Computed values

formula & space group & functional & result & experimental value \\
\hline
Ce$_7$Ni$_3$ & #186 & BLYP & spin magnetic moment μ$_S$ on the cerium atom 0.60 μ_B & - \\
MgCu2-type CeAl$_2$ & - & r2SCAN & spin magnetic moment μ$_S$ on the cerium atom 0.94 μ_B & ordered moment = 0.63 μB (for Ce, average ordered moment, modulated structure) \\
CeMoO$_4$Cl & #7 & SCAN & spin magnetic moment μ$_S$ on the cerium atom 0.90 μ_B; spin magnetic moment μ$_S$ on the molybdenum atom 0.03 μ_B & - \\
CeN & #225 & revPBE+D3 & spin magnetic moment μ$_S$ on the cerium atom 0.18 μ_B & - \\
CePt2 & Fd-3m & rev-vdW-DF2 & spin magnetic moment μ$_S$ on the cerium atom 0.69 μ_B & - \\
CeTe$_3$ & #63 & PBEsol & spin magnetic moment μ$_S$ on the cerium atom 0.61 μ_B & - \\
CePt & #63 & LDA & spin magnetic moment μ$_S$ on the cerium atom 0.27 μ_B & - \\
Ce$_{15}$B$_8$N$_{25}$ & #167 & HSE06+D3 & spin magnetic moment μ$_S$ on the cerium atom 0.92 μ_B & - \\
CeCoIn$_5$ & #123 & BLYP & spin magnetic moment μ$_S$ on the cerium atom 0.90 μ_B; spin magnetic moment μ$_S$ on the cobalt atom 0.33 μ_B & - \\
CeOs$_4$P$_{12}$ & #204 & LDA & spin magnetic moment μ$_S$ on the cerium atom 0.00 μ_B & - \\
Ce3Al & P63/mmc & BEEF-vdW & spin magnetic moment μ$_S$ on the cerium atom 0.98 μ_B & - \\
CsCeCdSe$_3$ & #63 & rVV10 & spin magnetic moment μ$_S$ on the cerium atom 0.99 μ_B & - \\